Computed values

Formula, Space group, Method, Modulus of rigidity [GPa], Modulus of elasticity in tension [GPa]
Zn15GeTe16, I-43m, r2SCAN+rVV10, 17, 46